Calculated properties

We ran r2SCAN+rVV10 on La3Se2S (Immm) and found that its shear modulus is 36.8 GPa, its tensile modulus is 95.5 GPa, its Poisson's ratio σ is 0.30, its theoretical density is 6.19 g/cm^3, its B is 79.2 GPa and its A^U is 3.3.

When Sn4As3Se (C2/m) is calculated with r2SCAN+rVV10, the shear modulus is 29.0 GPa, the tensile modulus is 76.3 GPa, the Poisson's ratio σ is 0.32, the theoretical density is 6.70 g/cm^3, the B is 69.5 GPa and the A^U is 0.51.

We ran r2SCAN on Cs3BiV2O8 (P-3m1) and found that its shear modulus is 18.9 GPa, its tensile modulus is 50.0 GPa, its Poisson's ratio σ is 0.32, its theoretical density is 5.06 g/cm^3, its B is 44.4 GPa and its A^U is 2.6.

When Cu2As (P4/nmm) is calculated with r2SCAN, the shear modulus is 31.8 GPa, the tensile modulus is 87.7 GPa, the Poisson's ratio σ is 0.38, the theoretical density is 8.00 g/cm^3, the B is 118 GPa and the A^U is 0.39.

We ran r2SCAN on Hf6CoP2 (P-62m) and found that its shear modulus is 91.7 GPa, its tensile modulus is 229 GPa, its Poisson's ratio σ is 0.25, its theoretical density is 12.3 g/cm^3, its B is 152 GPa and its A^U is 0.13.

When Zr2TaCu6 (P6/mmm) is calculated with r2SCAN, the shear modulus is 65.0 GPa, the tensile modulus is 171 GPa, the Poisson's ratio σ is 0.31, the theoretical density is 9.55 g/cm^3, the B is 152 GPa and the A^U is 0.13.

When Ba3TeO6 (R-3) is calculated with r2SCAN, the shear modulus is 22.4 GPa, the tensile modulus is 62.5 GPa, the Poisson's ratio σ is 0.39, the theoretical density is 6.18 g/cm^3, the B is 96.7 GPa and the A^U is 6.4.

When Ta8W (I4/mmm) is calculated with r2SCAN, the shear modulus is 73.6 GPa, the tensile modulus is 198 GPa, the Poisson's ratio σ is 0.35, the theoretical density is 16.9 g/cm^3, the B is 213 GPa and the A^U is 0.01.

We ran r2SCAN on Y3Ge7 (Cmmm) and found that its shear modulus is 40.5 GPa, its tensile modulus is 104 GPa, its Poisson's ratio σ is 0.28, its theoretical density is 6.22 g/cm^3, its B is 78.0 GPa and its A^U is 0.67.

We ran r2SCAN on NbVPd2 (P4/mmm) and found that its shear modulus is 80.8 GPa, its tensile modulus is 211 GPa, its Poisson's ratio σ is 0.30, its theoretical density is 9.69 g/cm^3, its B is 177 GPa and its A^U is 1.8.

When Rb2CeMnO4 (P2/m) is calculated with r2SCAN+U, the shear modulus is 36.1 GPa, the tensile modulus is 94.3 GPa, the Poisson's ratio σ is 0.31, the theoretical density is 5.38 g/cm^3, the B is 81.2 GPa and the A^U is 0.44.

When FeAlTiO5 (Cmc21) is calculated with r2SCAN+U, the shear modulus is 87.3 GPa, the tensile modulus is 229 GPa, the Poisson's ratio σ is 0.31, the theoretical density is 4.05 g/cm^3, the B is 200 GPa and the A^U is 0.34.